CaV2O6 (C2/c), (110) face, 14.0 Å film
functional: BEEF-vdW
ionization potential (IP): 7.09 eV

Nb5BGe3 (P63/mcm), neutral Nb vacancy (17-fold site), 36-atom cell, from the pure elements
functional: PBEsol
energy of formation: 2.91 eV

RbCaH3 (Pm-3m), substitutional Y impurity at the Ca site, 1 in 8
functional: PBEsol
theoretical largest eigenvalue gap in the neighborhood of the Fermi level: 2.723 eV
theoretical HOMO-LUMO gap: 0.000 eV

CaAlB3O7 (Cmme)
functional: CAM-B3LYP
theoretical largest eigenvalue gap in the neighborhood of the Fermi level: 10.47 eV
theoretical HOMO-LUMO gap: 10.47 eV

K2NiBr5 (I4mm)
functional: HLE17
largest local spin magnetic moment μ_spin: 0.858 μ_B

LaPd4Se2 (P42/mnm), substitutional Ba impurity at the La site, 1 in 4
functional: PET-MAD-S 1.6 (machine-learned potential)
ΔE_sub: 0.71 eV

Nb4CrN5 (I4/m), (100) face, 13.7 Å film
functional: PBEsol
workfunction: 3.33 eV

Sc3In2Al (P4/mmm), neutral Al vacancy, 24-atom cell
functional: TM
density of states within about 0.4 eV of the Fermi energy: 0.861 states/eV per atom

HfSnS4 (C2/m), Bi substituting for Sn, 1 in 6
functional: optPBE-vdW
theoretical largest eigenvalue gap in the neighborhood of the Fermi level: 0.604 eV
theoretical HOMO-LUMO gap: 0.000 eV

AuAg4In (Cmmm), (100) face, 8.2 Å film
functional: r²SCAN+D3(BJ)+SOC
workfunction: 4.38 eV

Cu2ZrTe3 (C2/m), P substituting for Te (next to 2 Cu and 2 Zr), 1 in 12
functional: r2SCAN
density of states within about 0.4 eV of the Fermi energy: 0.272 states/eV per atom

Sc6Sn2O (Fm-3m), (111) surface, 15.3 Å film
functional: PBEsol
theoretical Eg: 0.00 eV